- KLaCs2I6 [R3, No. 146]: PET-OMAD-S+D3(BJ) (machine-learned potential) (remark: doubtful: it relaxed to a cell whose proportions differ from the given one's by over 8%; without LO-TO splitting) top optical phonon 150 cm⁻¹